Calculated properties

- cubic TiRu (Pm-3m), Mn substituting for Ti: RPBE on r2SCAN geometries (remark: not checked against measurements; may not be converged with the cell's size) solution energy of Mn relative to bulk Mn and bulk Ti 1.36 eV